First-principles data

| Compound | Symmetry | System | Functional | Remark | Result |
|---|---|---|---|---|---|
| Fe4NiGa2 | #166 | (0001)-plane biaxial strain: +1.5% | PET-OMat-S (machine-learned potential) | - | energy relative to the unstrained cell 5.451 meV/atom; mean in-plane stress, positive in tension 4.686 GPa |
| Sc6RuTe2 | P-62m | -2.25% uniaxial strain along [1-100], other dimensions held | MACE-MPA-0 (machine-learned potential) | - | energy relative to the unstrained cell 3.391 meV/atom; uniaxial stress, positive in tension -2.240 GPa |
| Zr6GaP2 | #189 | (0001)-plane biaxial strain: +1.5% | PET-OMat-S (machine-learned potential) | - | energy relative to the unstrained cell 5.180 meV/atom; mean in-plane stress, positive in tension 2.884 GPa |
| Mg3Hg4Se2Te5 | #160 | under uniaxial strain of -0.8% in the [0001] direction | BEEF-vdW | - | energy relative to the unstrained cell 0.310 meV/atom; uniaxial stress, positive in tension -0.359 GPa |
| HfSnS2Te2 | #164 | +2% (0001) biaxial strain, out-of-plane dimension fixed | r²SCAN+D3(BJ) | doubtful | energy relative to the unstrained cell 7.961 meV/atom |
| NaRhF6 | #148 | (0001)-plane biaxial strain: +1% | r2SCAN | doubtful: the cell may not be fully relaxed | energy relative to the unstrained cell -0.166 meV/atom |
| CuAuInAlTe4 | I-4 | +1.6% biaxial strain in the (110) plane, other dimensions held | PET-OMAD-S (machine-learned potential) | - | energy relative to the unstrained cell 5.435 meV/atom; mean in-plane stress, positive in tension 1.771 GPa |
| HfTiZr4Si4 | #83 | (001)-plane biaxial strain: -1% | PET-OMat-S (machine-learned potential) | - | energy relative to the unstrained cell 2.533 meV/atom; mean in-plane stress, positive in tension -2.220 GPa |
| ordered Hg0.4Zn0.6S | #160 | under uniaxial strain of -3% in the [1-100] direction, other dimensions fixed | PBEsol | - | energy relative to the unstrained cell 6.347 meV/atom; uniaxial stress, positive in tension -2.998 GPa |
| CH3SiNO | #62 | +2% (001) biaxial strain, out-of-plane dimension fixed | rVV10 | - | energy relative to the unstrained cell 0.648 meV/atom; mean in-plane stress, positive in tension 0.414 GPa |
| orpiment (As2S3) | - | under uniaxial strain of -1.2% in the [001] direction | MACE-MPA-0+D3(BJ) (machine-learned potential) | - | energy relative to the unstrained cell 0.857 meV/atom; uniaxial stress, positive in tension -1.012 GPa |
| NiAl3 | #47 | (001)-plane biaxial strain: -0.8% | EAM (force field) | - | energy relative to the unstrained cell 0.713 meV/atom; mean in-plane stress, positive in tension -1.011 GPa |
| Ni2In3 | P-3m1 | -1.2% uniaxial strain along [0001] | CHGNet 0.3.0 (machine-learned potential) | - | energy relative to the unstrained cell 0.771 meV/atom; uniaxial stress, positive in tension -1.161 GPa |
| wadsleyite (Mg2SiO4) | - | +3.6% (001) biaxial strain, out-of-plane dimension fixed | r2SCAN | - | energy relative to the unstrained cell 30.23 meV/atom; mean in-plane stress, positive in tension 13.15 GPa |
| Sc5Pt4Li | #123 | (001)-plane biaxial strain: -0.8% | r2SCAN | doubtful | energy relative to the unstrained cell 1.915 meV/atom |
| LaLuV2O8 | I-4m2 | -1.6% biaxial strain in the (100) plane | r2SCAN | - | energy relative to the unstrained cell 8.080 meV/atom; mean in-plane stress, positive in tension -5.525 GPa |
| Zn2In2S5 | #160 | (11-20)-plane biaxial strain: -0.75% | rev-vdW-DF2 | - | energy relative to the unstrained cell 0.855 meV/atom; mean in-plane stress, positive in tension -0.723 GPa |
| TiSi2-type RuAl2 | - | (001)-plane biaxial strain: +2% | PBEsol | - | energy relative to the unstrained cell 11.79 meV/atom; mean in-plane stress, positive in tension 6.574 GPa |
| Sn2Si4C3Ge3 | #25 | (010)-plane biaxial strain: +1% | r2SCAN | - | energy relative to the unstrained cell 2.198 meV/atom; mean in-plane stress, positive in tension 2.133 GPa |
| ilmenite CdSnO3 | - | under uniaxial strain of -2.4% in the [1-100] direction | PBEsol | - | energy relative to the unstrained cell 3.950 meV/atom; uniaxial stress, positive in tension -4.002 GPa |
| Ag6Cu | C2/m | +1.8% shear strain between [100] and [010] | PBEsol | - | energy relative to the unstrained cell 0.841 meV/atom; shear stress 0.968 GPa |
| TiIn2AlO6 | #146 | +2% (0001) biaxial strain, out-of-plane dimension fixed | MACE-MPA-0 (machine-learned potential) | - | energy relative to the unstrained cell 11.37 meV/atom; mean in-plane stress, positive in tension 7.774 GPa |
| ordered Rb0.5Li1.5S | #12 | (100)-plane biaxial strain: +2.25% | PBEsol | - | energy relative to the unstrained cell 2.563 meV/atom; mean in-plane stress, positive in tension 1.010 GPa |
| Cd7BeS6Se2 | P3m1 | -1% biaxial strain in the (11-20) plane | MACE-MPA-0 (machine-learned potential) | - | energy relative to the unstrained cell 1.146 meV/atom; mean in-plane stress, positive in tension -0.703 GPa |